Computed values

* interstitial O near the interface of amorphous HfO2 on amorphous In2O3, 1.0 Å into the amorphous In2O3 from interface 1, bonded to 1 Hf + 2 In at charge +2, bonded to 2 Hf + 2 In at charge -2: HSE (remark: one site in one model; the glass itself may hold the carrier; the defect moves or rebonds away from this site; not converged with the cell's size; its depth differs with its charge; this method missed its lab check) 0/-2 CTL referenced to the VBM of amorphous In2O3 1.72 eV, depth of the (0/-2) defect level below the conduction band edge of amorphous In2O3 0.31 eV, 0/-2 CTL referenced to the VBM of amorphous HfO2 2.00 eV, depth of the (0/-2) defect level below the conduction band edge of amorphous HfO2 3.55 eV